Crystal  Symmetry  Functional  V/N [Å^3/atom]
Li2La2O2TeSe  P4mm, #99  r2SCAN  20.4
PdPt3Cu2  P-3m1  r2SCAN  14.1
Ti-Zn-Sn compound Ti6ZnSn  P-6m2, #187  r2SCAN  17.1
silver cadmium chloride AgCdCl6  P-1, #2  r2SCAN+rVV10  27.0
RbNp2SbS8  Cm, #8  r2SCAN+rVV10  25.5
CsAgSrBr4  P21/m  r2SCAN+rVV10  34.3
nickel indium tin oxide NiIn2SnO6  R3, #146  r2SCAN+U  11.9
W3Al2Si4  C2  r2SCAN  13.9
Ag2Cl6F  C2/c, #15  r2SCAN+rVV10  24.8
Ca-Ir-Ag compound Ca3IrAg  Fmmm, #69  r2SCAN  25.5
lanthanum cobalt sulfide La2CoS  Cmcm, #63  r2SCAN+rVV10  25.6
rubidium cerium telluride RbCeTe4  P4/nbm, #125  r2SCAN+rVV10  36.6